Calculated properties

With PBEsol, we obtain for hexagonal cadmium(II) telluride (+3% biaxial strain in the (11-20) plane) a lowest Γ-point phonon frequency excluding acoustic modes (imaginary reported as negative) of 30.16 1/cm.
Calculations on A15 elemental iron with r2SCAN yield an electronic DOS in a window of about ±0.4 eV centered on the Fermi energy of 0.684 states/eV per atom, a DOS spin polarization near EF of -62.07 %, a highest Γ-point phonon frequency of the simulation cell of 384.9 1/cm and a max. atomic spin moment ms of 2.819 μB. As measured, Fe (γ (fcc)) has an ordered moment of 0.7 μB (for Fe, precipitates in fcc copper, 1.5-4.6 K, neutron diffraction).
With r2SCAN+rVV10, we obtain for trigonal Zr₂Au₄ZnAl (space group P3̄m1) an electronic DOS in a window of about ±0.2 eV centered on the Fermi energy of 0.425 states/eV per atom.
Calculations on tetragonal platinum monoboride (PtB) (space group P4/nmm) with rSCAN yield an electronic DOS in a window of about ±0.2 eV centered on the Fermi energy of 0.409 states/eV per atom.
With TM, we obtain for rhombohedral AlB₄As₅ (space group R3m) a volume of 15 Å³ per atom.
With r2SCAN+D3(BJ), we obtain for TaWMo2S8 (space group P3m1) (on the lattice of TaWV2S8) an electronic DOS in a window of about ±0.4 eV centered on the Fermi energy of 0.176 states/eV per atom.
Calculations on hexagonal Ba₂Ga₃Si (space group P6/mmm) with PBEsol yield a lowest Γ-point phonon frequency excluding acoustic modes (imaginary reported as negative) of 62.16 1/cm.
Calculations on cubic MgHfIrIn (space group F4̄3m) with LDA (remark: without LO-TO splitting) yield a highest-frequency Γ mode without LO–TO splitting of 300 1/cm.